DFT results

HSE06 on r2SCAN+rVV10 geometries run on non-polar orthorhombic (Pbcn) Hf0.5Zr0.5O2 with Al on 12.5% of the cation sites and F on 6.25% of the anion sites, stress-free, one quasi-random Hf14Zr14Al4O60F4 cell (remark: not checked against measurements; a more distorted form of the stress-free polar phase is lower) finished: energy relative to the polar Pca21 phase = -15.4 meV per formula unit
PBEsol run on Al/Ge co-doped Hf0.5Zr0.5O2 (12.5/6.25 cat.%, antipolar o-phase, Pbca) with 3.12% of its O sites vacant for charge balance, stress-free, Hf13Zr13Al4Ge2O62 SQS supercell, one configuration (remark: not checked against measurements; the polar phase is strongly distorted) finished: energy relative to the polar Pca21 phase = -0.1 meV per formula unit
r2SCAN+rVV10 run on HfO2, tetragonal, S.G. P42/nmc, 9.38% of cation sites occupied by Ce, stress-free, Hf29Ce3O64 SQS supercell, one configuration (remark: this method missed its lab check) finished: energy relative to the polar Pca21 phase = 56.3 meV per formula unit
LDA run on antipolar orthorhombic (Pbca) ZrO2 with Ce on 6.25% of the cation sites, with the dopants filling adjacent cation planes in turn, normal to the polar phase's c axis, no applied stress or strain, modeled with a Zr30Ce2O64 cell (remark: not checked against measurements) finished: energy relative to the polar Pca21 phase = -10.4 meV per formula unit
r²SCAN run on tetragonal (P42/nmc) Hf0.5Zr0.5O2 with Ga on 3.12% of the cation sites and Ta on 3.12% of the cation sites, stress-free, one quasi-random Hf15Zr15GaTaO64 cell (remark: the same calculation in r2SCAN+rVV10 missed its lab check) finished: energy relative to the polar Pca21 phase = 36.4 meV per formula unit
LDA run on ZrO2 + 3.12 at.% Ba (cation basis), orthorhombic Pbca, antipolar, with 1.56% of O sites empty to balance the dopant charge, stress-free, Zr31BaO63 SQS supercell, one configuration (remark: not checked against measurements) finished: energy relative to the polar Pca21 phase = -13.0 meV per formula unit
LDA run on monoclinic (P21/c) ZrO2 with Al on 3.12% of the cation sites and F on 1.56% of the anion sites, stress-free, one quasi-random Zr31AlO63F cell (remark: not checked against measurements) finished: energy relative to the polar Pca21 phase = -38.0 meV per formula unit
LDA run on tetragonal (P42/nmc) Hf0.25Zr0.75O2 with Ce on 6.25% of the cation sites, stress-free, one quasi-random Zr23Hf7Ce2O64 cell (remark: the same calculation in r2SCAN+rVV10 missed its lab check) finished: energy relative to the polar Pca21 phase = 8.5 meV per formula unit
r2SCAN+rVV10 run on P21/c HfO2 co-doped with 3.12% Y and 3.12% Gd on the cation sublattice, charge-compensated by vacancies on 1.56% of O sites, stress-free, Hf30YGdO63 SQS supercell, one configuration (remark: not checked against measurements) finished: energy relative to the polar Pca21 phase = -30.4 meV per formula unit
r²SCAN run on (Gd, Ta):Hf0.5Zr0.5O2, antipolar orthorhombic Pbca, Gd/(all cations) = 12.5%, Ta/(all cations) = 12.5%, stress-free, Hf12Zr12Gd4Ta4O64 SQS supercell, one configuration (remark: not checked against measurements) finished: energy relative to the polar Pca21 phase = -8.7 meV per formula unit
LDA run on antipolar orthorhombic (Pbca) Hf0.5Zr0.5O2 with Y on 6.25% of the cation sites, compensating vacancies on 1.56% of the O sites and uncompensated vacancies on 3.12% of the O sites, stress-free, one quasi-random Hf15Zr15Y2O61 cell (remark: not checked against measurements) finished: energy relative to the polar Pca21 phase = -12.5 meV per formula unit
LDA run on m-phase HfO2 (P21/c) with a tellurium content of 3.12% of all cations, stress-free, Hf31TeO64 SQS supercell, one configuration (remark: not checked against measurements) finished: energy relative to the polar Pca21 phase = -50.4 meV per formula unit
HSE06 on r2SCAN+rVV10 geometries run on monoclinic P21/c Hf0.5Zr0.5O2 with 6.25% cation-site Sb doping and 1.56% of O sites vacant for charge compensation, stress-free, Hf15Zr15Sb2O63 SQS supercell, one configuration (remark: not checked against measurements) finished: energy relative to the polar Pca21 phase = -48.5 meV per formula unit
r²SCAN run on monoclinic P21/c HfO2 with 6.25% cation-site Y doping and 1.56% of O sites vacant for charge compensation, stress-free, Hf30Y2O63 SQS supercell, one configuration (remark: not checked against measurements) finished: energy relative to the polar Pca21 phase = -50.0 meV per formula unit
LDA run on HfO2 in the orthorhombic Pbcn structure with 3.12% Be on the cation sublattice and 1.56% charge-compensating vacancies on the O sublattice, stress-free, Hf31BeO63 SQS supercell, one configuration (remark: not checked against measurements) finished: energy relative to the polar Pca21 phase = 116.0 meV per formula unit
r2SCAN+rVV10 run on Ge-doped t-ZrO2 (P42/nmc) with 3.12% cation substitution and 3.12% of O sites vacant, the vacancies left uncompensated, stress-free, Zr31GeO62 SQS supercell, one configuration (remark: this method missed its lab check) finished: energy relative to the polar Pca21 phase = 4.5 meV per formula unit
PBEsol run on tetragonal (P42/nmc) ZrO2 with Ti on 3.12% of the cation sites, stress-free, one quasi-random Zr31TiO64 cell (remark: the same calculation in r2SCAN+rVV10 missed its lab check) finished: energy relative to the polar Pca21 phase = 21.2 meV per formula unit
PBEsol run on m-phase HfO2 (P21/c) with a carbon content of 6.25% of all cations, stress-free, Hf30C2O64 SQS supercell, one configuration (remark: not checked against measurements) finished: energy relative to the polar Pca21 phase = -62.3 meV per formula unit
r²SCAN run on tetragonal (P42/nmc) HfO2 with Sm on 12.5% of the cation sites and compensating vacancies on 3.12% of the O sites, stress-free, one quasi-random Hf28Sm4O62 cell (remark: the same calculation in r2SCAN+rVV10 missed its lab check; the tetragonal cell is distorted, and is tetragonal only on average; nearer to cubic than to tetragonal) finished: energy relative to the polar Pca21 phase = -9.8 meV per formula unit
r2SCAN+rVV10 run on t-ZrO2:In (P42/nmc) with 6.25% In on the cation sublattice and 1.56% charge-compensating V_O on the O sublattice, stress-free, Zr30In2O63 SQS supercell, one configuration (remark: this method missed its lab check) finished: energy relative to the polar Pca21 phase = 12.4 meV per formula unit
PBEsol run on ZrO2 + 18.8 at.% Yb (cation basis), orthorhombic Pbca, antipolar, with 4.69% of O sites empty to balance the dopant charge, stress-free, Zr26Yb6O61 SQS supercell, one configuration (remark: not checked against measurements; the polar phase is strongly distorted; a more distorted form of the stress-free antipolar phase is lower) finished: energy relative to the polar Pca21 phase = 0.5 meV per formula unit
r²SCAN run on monoclinic P21/c HfO2 with 18.8% cation-site Al doping and 4.69% of O sites vacant for charge compensation, stress-free, Hf26Al6O61 SQS supercell, one configuration (remark: not checked against measurements; the polar phase is strongly distorted) finished: energy relative to the polar Pca21 phase = -92.1 meV per formula unit
r²SCAN run on (La, Nb) co-doped monoclinic ZrO2 (P21/c) with 3.12% La and 3.12% Nb on the cation sites, stress-free, Zr30LaNbO64 SQS supercell, one configuration (remark: not checked against measurements) finished: energy relative to the polar Pca21 phase = -40.2 meV per formula unit
HSE06 on r2SCAN+rVV10 geometries run on antipolar orthorhombic (Pbca) ZrO2 with Nd on 12.5% of the cation sites and compensating vacancies on 3.12% of the O sites, stress-free, one quasi-random Zr28Nd4O62 cell (remark: not checked against measurements; the polar phase is strongly distorted) finished: energy relative to the polar Pca21 phase = 8.6 meV per formula unit
HSE06 on r2SCAN+rVV10 geometries run on t-HfO2:Fe (P42/nmc) with 18.8% Fe on the cation sublattice and 4.69% charge-compensating V_O on the O sublattice, stress-free, Hf26Fe6O61 SQS supercell, one configuration (remark: the same calculation in r2SCAN+rVV10 missed its lab check; the tetragonal cell is distorted, and is tetragonal only on average) finished: energy relative to the polar Pca21 phase = -20.1 meV per formula unit
r2SCAN+rVV10 run on non-polar orthorhombic (Pbcn) HfO2 with Al on 3.12% of the cation sites and F on 1.56% of the anion sites, stress-free, one quasi-random Hf31AlO63F cell (remark: not checked against measurements) finished: energy relative to the polar Pca21 phase = 51.9 meV per formula unit
PBEsol run on P42/nmc tetragonal ZrO2 containing 3.12% yttrium and 3.12% niobium on the metal sites, stress-free, Zr30YNbO64 SQS supercell, one configuration (remark: the same calculation in r2SCAN+rVV10 missed its lab check) finished: energy relative to the polar Pca21 phase = 20.2 meV per formula unit
r2SCAN+rVV10 run on Al/Y co-doped Hf0.5Zr0.5O2 (6.25/6.25 cat.%, antipolar o-phase, Pbca) with 3.12% of its O sites vacant for charge balance, stress-free, Hf14Zr14Al2Y2O62 SQS supercell, one configuration (remark: not checked against measurements) finished: energy relative to the polar Pca21 phase = -17.6 meV per formula unit
r2SCAN+rVV10 run on t-ZrO2:Er (P42/nmc) with 6.25% Er on the cation sublattice and 1.56% charge-compensating V_O on the O sublattice, stress-free, Zr30Er2O63 SQS supercell, one configuration (remark: this method missed its lab check) finished: energy relative to the polar Pca21 phase = -2.3 meV per formula unit
LDA run on antipolar orthorhombic (Pbca) HfO2 with Zr on 75% of the cation sites, stress-free, one quasi-random Zr24Hf8O64 cell (remark: not checked against measurements) finished: energy relative to the polar Pca21 phase = -14.5 meV per formula unit
PBEsol run on antipolar orthorhombic (Pbca) Hf0.5Zr0.5O2 with V on 12.5% of the cation sites and compensating vacancies on 3.12% of the cation sites, stress-free, one quasi-random Zr14Hf13V4O64 cell (remark: not checked against measurements) finished: energy relative to the polar Pca21 phase = 24.5 meV per formula unit
r2SCAN+rVV10 run on antipolar Pbca phase of ZrO2 with 3.12% cation-site Y and 1.56% anion-site F substitution, stress-free, Zr31YO63F SQS supercell, one configuration (remark: not checked against measurements) finished: energy relative to the polar Pca21 phase = -12.6 meV per formula unit